We ran LDA on sulfur incorporated on the phosphorus sublattice (S$_\text{P}$) in cobalt phosphoselenide (CoPSe) (space group Pca2$_{1}$, no. 29) (sublattice concentration 1/8) (remark: doubtful: it includes the strain energy of another functional's geometry) and found that its substitution energy is 0.26 eV. We ran SevenNet-0 (machine-learned potential) on a neutral Sn vacancy (site 2 of 3) in Ni2InSn (space group Pmm2) (24-atom cell, from the pure elements) and found that its defect formation energy is 2.34 eV. We ran HSE06 on indium incorporated on the chromium sublattice (In$_\text{Cr}$) in CrMnO$_{4}$ (space group Cmcm, no. 63) (sublattice concentration 1/6) (remark: not the ground state; doubtful: the cell isn't fully relaxed) and found that its computed widest gap near the Fermi level is 1.570 eV, its computed gap between filled and empty levels is 1.570 eV, its net spin moment of the cell is 27 μB and its largest spin moment on one atom is 4.275 μB. When HfO (space group P-62m) is calculated with SCAN+rVV10, the volume is 12.1 Å³/atom. We ran HSE06 on Al$_{4}$Nb$_{11}$Re (space group Cc, no. 9) (distant dopant pair) and found that its density of states within about 0.4 eV of the Fermi level is 0.869 states/eV per atom. When a neutral interstitial copper atom (Cu$_\text{i}$) in Bi$_{4}$SbSc$_{5}$ (space group Immm, no. 71) (supercell of 30 atoms) is calculated with r2SCAN, the density of states within about 0.4 eV of the Fermi level is 0.217 states/eV per atom. We ran PBEsol on the (110) surface of Ba4SbS2 (space group Cmcm) (8.9 Å film) and found that its electron affinity is 1.74 eV. When gallium incorporated on the germanium sublattice (Ga$_\text{Ge}$) in spinel Cu$_{2}$GeO$_{4}$ (space group I4$_{1}$/amd, no. 141) (sublattice concentration 1/4) is calculated with HSE06 (remark: doubtful: the run may have ended in a false, metastable or unconverged electronic or spin state), the substitution energy is 1.83 eV. When a thin film exposing the (100) face of F$_{2}$HTl (with a thickness of about 9 Å, orientation given in the ordered crystal's own axes) is calculated with sX-LDA, the electron affinity is 3.26 eV. When a thin film exposing the (001) face of Ag$_{3}$Au$_{2}$Zn$_{6}$ (≈10-Å-thick layer with the outermost Au substituted by Cu, indices in the ordered crystal's lattice basis) is calculated with PBEsol, the mean distance to the nearest neighbour is 2.499 Å, the height between the outermost atoms is 7.528 Å and the distance from a replaced site to the nearest atom of the rest of the film is 2.363 Å. When Ag$_{5}$SSe$_{2}$(100) (space group Imm2, no. 44) (thickness t = 4.4 Å) is calculated with LDA (remark: doubtful: the cells may differ in a second way, such as a distortion that only some of them made, so their differences needn't come from the stated change), the work function is 5.52 eV. We ran LDA on MgMnO$_{6}$Sc$_{2}$(11$\bar{2}$0) (space group R$\bar{3}$, no. 148) (thickness t = 10.5 Å) and found that its electron affinity is 4.72 eV. When Ga2 S1 Se1 Te1 (space group #9) is calculated with r2SCAN, the hole mass (harmonic mean over directions) is 0.581 m_e. We ran r2SCAN on a (110) slab of tantalum monoxide (TaO) (space group Pm$\bar{3}$m, no. 221) (thickness t = 12.8 Å) and found that its work function is 3.40 eV. We ran r2SCAN on C1 Mn4 (space group #221) and found that its volume is 12.2 Å³/atom. We ran r2SCAN on Fe6Ga2Al (space group C2/m) and found that its lattice constant a is 4.495 Å, its lattice constant b is 13.13 Å and its lattice constant c is 4.319 Å. We ran r2SCAN+D3(BJ)-ATM on a sheet of Zr3TaS8 (space group R-3m) (3 layers) and found that its cleavage energy is 0.29 J/m2. We ran mBEEF on a neutral copper-on-iron antisite defect (Cu$_\text{Fe}$) in Al$_{2}$CuFePt$_{2}$Ti$_{2}$ (space group P$\bar{4}$m2, no. 115) (supercell of 32 atoms) and found that its density of states within about 0.4 eV of the Fermi level is 0.449 states/eV per atom, its spin polarisation near the Fermi level is 16.32 %, its net spin moment of the cell is 4.293 μB and its largest spin moment on one atom is 1.881 μB. We ran PBEsol on AlAuLu (space group P31m, no. 157) and found that its density of states within about 0.4 eV of the Fermi level is 0.489 states/eV per atom. When germanium incorporated on the lead sublattice (Ge$_\text{Pb}$) (site 3 of 3) in Pb$_{5}$Sn$_{3}$Te$_{8}$ (space group Cmmm, no. 65) (sublattice concentration 1/10) is calculated with r2SCAN (remark: doubtful: the cells may differ in a second way, such as a distortion that only some of them made, so their differences needn't come from the stated change), the lattice constant a is 12.89 Å, the lattice constant b is 12.99 Å, the lattice constant c is 6.445 Å, the mean distance from the doped site to its 6 nearest neighbours is 3.129 Å and the change in volume per atom is -0.716 %. When gallium incorporated on the indium sublattice (Ga$_\text{In}$) in CoInRhSc (space group F$\bar{4}$3m, no. 216) (sublattice concentration 1/8) is calculated with MS-PBEl, the density of states within about 0.4 eV of the Fermi level is 0.380 states/eV per atom. We ran HSEsol on the (10-10) surface of BaMnP2S8 (space group P-3) (10.0 Å film) (remark: doubtful: it includes the strain energy of another functional's geometry) and found that its surface energy is 0.38 J/m2. We ran PBEsol on Cu$_{11}$Hf$_{4}$Ni (space group Cm, no. 8) and found that its density of states within about 0.4 eV of the Fermi level is 0.479 states/eV per atom and its energy of mixing from HfNi3 and HfCu3 in the Pmmn structure is -0.428 meV/atom. When Re substituting for Ta (site 2 of 2) in Ta3N5 (space group Cmcm) (1 in 18) is calculated with PBE0 (remark: doubtful), the computed widest gap near the Fermi level is 1.818 eV.